Simulation summary

Boltzmann equation in r2SCAN+U, with Sn's mass set to 47.9 gives Mn2SnO4 (manganese orthostannate) (P4322, no. 95) (temperature: 300, mass of: Sn, mass: 47.9) a mean width of the phonons, as a share of their frequency, at 300 K by the Boltzmann equation in r2SCAN+U, with one element's mass changed of 1.79 %, a share of the lattice thermal conductivity that is tunnelling between modes at 300 K by the Boltzmann equation in r2SCAN+U, with one element's mass changed of 5.31 %, a share of the heat-carrying phonons' scattering that is by four-phonon collisions at 300 K by the Boltzmann equation in r2SCAN+U, with one element's mass changed of 4.4 % and a free path beyond which half of the heat is carried at 300 K by the Boltzmann equation in r2SCAN+U, with one element's mass changed of 142.8 nm.